- Ca3YNP2 [No. 71], under uniaxial strain of -0.75% in the [001] direction: GW (G0W0 from HSE06) computed minimum vertical band gap 1.998 eV
- CuAsSe [No. 60]: SOGGA11-X computed minimum vertical band gap 2.213 eV
- Li2HfF6 [No. 162]: HSE06 computed minimum vertical band gap 10.07 eV
- CdZnSi2O6 [No. 156]: PBEsol+SOC computed minimum vertical band gap 0.263 eV
- C8H18N2Te4 [No. 12], (100) plane strained biaxially by +0.75%: revTPSS computed minimum vertical band gap 1.155 eV
- Pb2SnS3 [Immm], started as Imm2: HISS computed minimum vertical band gap 0.526 eV
- SrAg2SiS3Se [No. 1]: HSE06 computed minimum vertical band gap 2.176 eV, m_h* (harmonic average over directions) 0.402 m_e
- Mg2ZrGeN4 [No. 10]: HSE06 computed minimum vertical band gap 1.909 eV
- Sr2ScTaO6 [No. 123], under uniaxial strain of +0.5% in the [001] direction: r2SCAN computed minimum vertical band gap 1.874 eV
- Na2YSbTe4 [No. 10]: HSE06 computed minimum vertical band gap 1.715 eV, m_h* (harmonic average over directions) 0.312 m_e
- YGaI2Cl2 [P-1], +2% biaxial strain in the (001) plane: DD-r2SCANH computed minimum vertical band gap 3.554 eV
- Pb2CdSnSe4 [No. 166]: HISS computed minimum vertical band gap 0.724 eV, m_h* (harmonic average over directions) 0.245 m_e
- CaC2 [No. 139]: WC computed minimum vertical band gap 2.197 eV
- ordered In0.25Sc0.75N [No. 44]: revTPSS computed minimum vertical band gap 1.518 eV
- W7O6F30 [No. 148]: HSE06 computed minimum vertical band gap 4.617 eV
- C10H11NTe [No. 2], at p = 4 GPa: DD-RSH-CAM computed minimum vertical band gap 4.395 eV